Calculated properties

When diffusion of the interstitial H along the coincidence interface of Si-terminated CoSi2(111) with N-terminated wurtzite AlN(000-1) (matched at 9:13 surface cells, rotated by 13.9°, AlN strained by 0.7% and 0.7%) is calculated with DFT-PBEsol (remark: the same calculation in r2SCAN missed its lab check; an idealized interface), the segregation energy from the same defect in bulk CoSi2 (negative if bound) is -0.92 eV. We ran DFT (r2SCAN) on diffusion of the Si self-interstitial along the Σ3 (112)[1-10] symmetric tilt grain boundary in fluorite CoSi2 (remark: not checked against measurements; the defect's lowest form includes an antisite, and might come apart) and found that its segregation energy from the same defect in bulk CoSi2 (negative if bound) is 0.10 eV. We ran RPBE on diffusion of the Si vacancy along the coincidence interface of Si-terminated CoSi2(111) with bcc Ta(110) (matched at 5:8 surface cells, rotated by 24.7°, Ta strained by 0.5% and -1.5%) (remark: the same calculation in r2SCAN missed its lab check; an idealized interface) and found that its segregation energy from the same defect in bulk CoSi2 (negative if bound) is -1.19 eV.